Computed values

## ordered MoSSe$_{0.5}$Te$_{0.5}$ in P3m1, No. 156
PET-MAD-S 1.6+D3(BJ) (machine-learned potential) results
remark: without LO-TO splitting
highest optical phonon frequency at Γ: 428 cm⁻¹

## rock-salt BP
BLYP results
remark: doubtful: it includes the strain energy of another functional's geometry
total energy per atom referenced to the zinc-blende (B3) structure: 1267 meV per atom

## TiSiO$_4$ in P-3m1, No. 164, at p = 8 GPa
r²SCAN results
relative volume variation: -5.927 %

## Hf$_2$Cd in I4/mmm, No. 139
RPBE results
remark: without LO-TO splitting
highest optical phonon frequency at Γ: 144 cm⁻¹

## klockmannite CuSe in P63/mmc, +2% uniaxial strain along [0001]
r²SCAN results
electronic density of states near the Fermi level (within about 0.4 eV): 0.315 states/eV per atom

## ordered LiCl$_{0.75}$Br$_{0.25}$ in P4/mmm, No. 123
GGA-PBEsol results
V/N: 18 Å³ per atom

## SnSi$_{11}$ in Cm, No. 8
GGA-PBEsol results
density: 2.812 g/cm3
avg. NN distance r$_{NN}$: 2.365 Å
cell parameter a: 14.51 Å
length of lattice vector b: 3.885 Å
c-axis length: 9.327 Å
lattice parameter β (conventional cell): 106.1 degrees

## CoPdGe2 in Pmn21, +1.5% uniaxial strain along [100]
PET-MAD-S 1.6 (machine-learned potential) results
V/N: 15 Å³ per atom